Calculated properties

1. LaVO3 (space group Imma): r²SCAN+U mean Bader charge (La) 2.13 e, mean Bader charge (V) 1.93 e, mean Bader charge (O) -1.35 e
2. Cu4La (space group I-4m2): DFT (r2SCAN) mean Bader charge (La) 1.45 e, mean Bader charge (Cu) -0.36 e
3. GaFe14V (space group Cmmm): DFT (r2SCAN) mean Bader charge (V) 0.84 e, mean Bader charge (Fe) -0.05 e, mean Bader charge (Ga) -0.21 e
4. RhNi7Co4 (space group P-1): DFT (r2SCAN) mean Bader charge (Co) 0.18 e, mean Bader charge (Ni) -0.05 e, mean Bader charge (Rh) -0.37 e
5. Sn2In2S5 (space group C2/m): r²SCAN+rVV10 mean Bader charge (In) 1.32 e, mean Bader charge (Sn) 1.10 e, mean Bader charge (S) -0.97 e
6. SnAu6CuSr2 (space group C2/m): DFT (r2SCAN) mean Bader charge (Sr) 1.51 e, mean Bader charge (Cu) 0.22 e, mean Bader charge (Au) -0.61 e, mean Bader charge (Sn) 0.44 e
7. Pt6La2As (space group C2/m): DFT (r2SCAN) mean Bader charge (La) 1.66 e, mean Bader charge (Pt) -0.57 e, mean Bader charge (As) 0.11 e
8. Ba2PuO6H (space group P1): r²SCAN+U mean Bader charge (Ba) 1.64 e, mean Bader charge (Pu) 2.68 e, mean Bader charge (O) -1.09 e, mean Bader charge (H) 0.59 e